{"compound": "AgBiS2", "space_group": "Fd-3m", "system": "(100) surface", "method": "the study of adsorption in HSE06+D4 (starting from r2SCAN+rVV10's structures)", "adsorption energy of O by HSE06+D4 [eV]": 1.95, "adsorption energy of S by HSE06+D4 [eV]": 0.46, "adsorption energy of O less that of S by HSE06+D4 [eV]": 1.49}
{"compound": "(100)-oriented Ni12Zn4N3 surface", "space_group": "Im-3m", "method": "the study of adsorption in HSE06+D4 (starting from r2SCAN's structures)", "adsorption energy of O by HSE06+D4 [eV]": -0.19}
{"compound": "orthorhombic Cr2Mo3O12", "space_group": "Pbcn", "system": "(100) surface, slab: large", "method": "the study of adsorption in HSE06+D4 (starting from r2SCAN's structures)", "adsorption energy of O by HSE06+D4 [eV]": 2.80}
{"compound": "Ti3Au3C2", "space_group": "R-3m", "system": "(0001) surface", "method": "the study of adsorption in HSE06+D4 (starting from r2SCAN's structures)", "adsorption energy of O by HSE06+D4 [eV]": 2.91}
{"compound": "(010)-oriented NiPd2Hg2Al2 surface", "space_group": "Cmmm", "method": "the study of adsorption in HSE06+D4 (starting from r2SCAN's structures)", "adsorption energy of O by HSE06+D4 [eV]": 2.45}
{"compound": "(001)-oriented CuFe2O4 surface", "space_group": "P4_122", "method": "the study of adsorption in HSE06+D4 (starting from r2SCAN's structures)", "adsorption energy of O by HSE06+D4 [eV]": 2.75, "adsorption energy of OH by HSE06+D4 [eV]": 0.57, "adsorption energy of O less that of OH by HSE06+D4 [eV]": 2.17}
{"compound": "(010)-oriented Ta11Ru6Hg2 surface", "space_group": "Cmmm", "method": "the study of adsorption in HSE06+D4 (starting from r2SCAN's structures)", "adsorption energy of O by HSE06+D4 [eV]": 2.35}
{"compound": "(100)-oriented NaCl-type ScSb surface", "system": "slab: large", "method": "the study of adsorption in HSE06+D4 (starting from r2SCAN's structures)", "adsorption energy of O by HSE06+D4 [eV]": -0.15}